{"formula": "tricalcium divanadate", "sg": "C2/m", "case": "substitutional titanium impurity at the vanadium site, 1 in 8", "xc": "PBEsol+U", "cell spin magnetic moment [Bohr magnetons]": 1.002, "largest local magnetic moment (spin contribution) [Bohr magnetons]": 0.527}
{"formula": "kesterite copper zinc tin selenide", "case": "substitutional manganese impurity at the tin site, 1 in 4", "xc": "DFT-PBEsol", "cell spin magnetic moment [Bohr magnetons]": 3, "largest local magnetic moment (spin contribution) [Bohr magnetons]": 3.540}